an isolated pair of neutral Al and S atoms, lowest electronic state found, spin-unrestricted | scalar-relativistic r2SCAN | net number of unpaired electrons at 0.125 Å 1 | net number of unpaired electrons at 0.15 Å 1 | net number of unpaired electrons at 0.2 Å 1 | net number of unpaired electrons at 0.25 Å 1 | net number of unpaired electrons at 0.35 Å 3 | net number of unpaired electrons at 0.4 Å 3
Sc–W pair (neutral atoms, isolated), lowest state identified, spin-unrestricted SCF | scalar-relativistic MP2 (remark: less sure, as one determinant describes the pair poorly; unlike r2SCAN's) | net number of unpaired electrons at 1.8 Å 1 | net number of unpaired electrons at 2 Å 1
Br–In pair (neutral atoms, isolated), lowest state identified, spin-unrestricted SCF | scalar-relativistic CCSD(T) (remark: unlike r2SCAN's) | net number of unpaired electrons at 0.6 Å 0.00
Fe–Ge pair (neutral atoms, isolated), lowest state identified, spin-unrestricted SCF | scalar-relativistic Hartree-Fock (remark: unlike r2SCAN's) | net number of unpaired electrons at 0.7 Å 2 | net number of unpaired electrons at 1.1 Å 4 | net number of unpaired electrons at 1.2 Å 6 | net number of unpaired electrons at 1.3 Å 6 | net number of unpaired electrons at 1.4 Å 6 | net number of unpaired electrons at 1.5 Å 6
Sr–Au pair (neutral atoms, isolated), lowest state identified, spin-unrestricted SCF | scalar-relativistic r2SCAN | net number of unpaired electrons at 0.8 Å 1 | net number of unpaired electrons at 0.9 Å 1 | net number of unpaired electrons at 1 Å 1 | net number of unpaired electrons at 1.1 Å 1 | net number of unpaired electrons at 1.2 Å 1 | net number of unpaired electrons at 1.3 Å 1
H–Si pair (neutral atoms, isolated), lowest state identified, spin-unrestricted SCF | scalar-relativistic ωB97M-V (remark: unlike r2SCAN's) | net number of unpaired electrons at 0.5 Å 1
an isolated pair of neutral Mg and Fe atoms, lowest electronic state found, spin-unrestricted | scalar-relativistic r2SCAN (remark: spin-contaminated, so the true ground state's may differ) | net number of unpaired electrons at 2.4 Å 4
Cr–Te pair (neutral atoms, isolated), lowest state identified, spin-unrestricted SCF | scalar-relativistic r2SCAN (remark: spin-contaminated, so the true ground state's may differ) | net number of unpaired electrons at 0.3 Å 0.00 | net number of unpaired electrons at 0.35 Å 0.00 | net number of unpaired electrons at 2 Å 4 | net number of unpaired electrons at 2.2 Å 4
Ne–V pair (neutral atoms, isolated), lowest state identified, spin-unrestricted SCF | scalar-relativistic r2SCAN | net number of unpaired electrons at 2.6 Å 5
F–Hf pair (neutral atoms, isolated), lowest state identified, spin-unrestricted SCF | scalar-relativistic ωB97M-V (remark: unlike r2SCAN's) | net number of unpaired electrons at 0.8 Å 3
Ti–Tl pair (neutral atoms, isolated), lowest state identified, spin-unrestricted SCF | scalar-relativistic r2SCAN | net number of unpaired electrons at 1.3 Å 5 | net number of unpaired electrons at 1.4 Å 5 | net number of unpaired electrons at 1.5 Å 5 | net number of unpaired electrons at 1.6 Å 5 | net number of unpaired electrons at 2 Å 5 | net number of unpaired electrons at 2.2 Å 5
As–Rh pair (neutral atoms, isolated), lowest state identified, spin-unrestricted SCF | scalar-relativistic MP2 (remark: unlike r2SCAN's) | net number of unpaired electrons at 1.2 Å 0.00
an isolated pair of neutral F and Ti atoms, lowest electronic state found, spin-unrestricted | scalar-relativistic ωB97M-V (remark: unlike r2SCAN's) | net number of unpaired electrons at 1 Å 1 | net number of unpaired electrons at 1.4 Å 1 | net number of unpaired electrons at 1.5 Å 1
an isolated pair of neutral He and Hg atoms, lowest electronic state found, spin-unrestricted | scalar-relativistic r2SCAN | net number of unpaired electrons at 0.1 Å 2 | net number of unpaired electrons at 0.125 Å 2 | net number of unpaired electrons at 0.15 Å 2 | net number of unpaired electrons at 0.2 Å 2 | net number of unpaired electrons at 0.25 Å 2 | net number of unpaired electrons at 0.3 Å 2
Mg–I pair (neutral atoms, isolated), lowest state identified, spin-unrestricted SCF | scalar-relativistic r2SCAN | net number of unpaired electrons at 1.8 Å 1 | net number of unpaired electrons at 2 Å 1 | net number of unpaired electrons at 2.2 Å 1 | net number of unpaired electrons at 2.4 Å 1
Tc–Ir pair (neutral atoms, isolated), lowest state identified, spin-unrestricted SCF | scalar-relativistic MP2 (remark: unlike r2SCAN's) | net number of unpaired electrons at 0.35 Å 2 | net number of unpaired electrons at 1.6 Å 0.00 | net number of unpaired electrons at 2 Å 2